First-principles data

monoclinic HfO2 (space group P21/c), Au on Hf's site, charge -2, spin 1/2, about C1 symmetry, nucleus: O with 2 Hf at 1.99 to 2.06 Å and 1 Au at 2.08 Å, 2.08 Å from the atom with the most spin | DD-PBE0 on HSE06 geometries | isotropic ¹⁷O hyperfine coupling a: -72.8 MHz | axial ¹⁷O hyperfine coupling b (A∥ = a + 2b): -18.4 MHz | quadrupole coupling eQVzz/h of ¹⁷O: -3.61 MHz | net spin on the atom (in its Voronoi cell): 0.112 electrons
alpha-quartz SiO2 (space group P3221), vacancy of Si next to interstitial Li, charge -2, spin 1/2, about C1 symmetry, nucleus: O with 2 Si at 1.60 to 1.65 Å, 4.83 Å from the atom with the most spin | DD-PBE0 on HSE06 geometries (remark: HSE06, which gave the structure, may spread the hole too far) | isotropic ¹⁷O hyperfine coupling a: -3.04 MHz | axial ¹⁷O hyperfine coupling b (A∥ = a + 2b): -1.43 MHz | quadrupole coupling eQVzz/h of ¹⁷O: -5.68 MHz | net spin on the atom (in its Voronoi cell): 0.007 electrons